DFT results

crystal; symmetry; theory; K0 [GPa]
KNa5O3; P21/m; DFT-PBE; 25
TiNiSi-type LaPtSn; -; r2SCAN+rVV10; 104
Al5SiTi2; No. 123; DFT-PBE; 111
Cl4O3U2; No. 12; r2SCAN+rVV10; 38